First-principles data

the aqueous cleavage of the Si-O bond of Si(OH)3-OSi(NH2)3 (a cluster model of silicon oxynitride) by HF2⁻, 3 further explicit waters, etchant at 1 mol/L, associative path
functional: PBE0-D3(BJ)/SMD//B3LYP-D4
remark: this method missed its lab check
Gibbs free energy of the reactant complex relative to the separated reactants at 25 °C: -14.8 kJ/mol
free energy of the Si–F bond-forming transition state TS1 relative to the isolated reactants at 25 °C: 35.8 kJ/mol
ΔG of the adduct intermediate with respect to the separate reactants at 25 °C: 18.2 kJ/mol
ΔG of TS2 vs. separated reactants (Si–O cleavage, 25 °C): 33.5 kJ/mol
ΔG of the product complex vs. separated reactants (25 °C): 1.8 kJ/mol

monoclinic Ga2O3, Mn_Ga defect, uncharged, at the octahedral gallium position, 4 unpaired e⁻
functional: DFT (r2SCAN)
d_NN(Mn–O): 1.92 Å
bond-stretching force constant k between Mn and its nearest O neighbor: 7.6 eV/Å²
distance between Mn and its 2nd closest neighboring O atom: 1.94 Å
bond-stretching force constant between manganese and its 2nd closest oxygen atom: 6.8 eV/Å²
separation between manganese and its 3rd closest neighbouring oxygen atom: 1.96 Å
Mn–O stretching force constant for the 3rd nearest O atom: 5.9 eV/Å²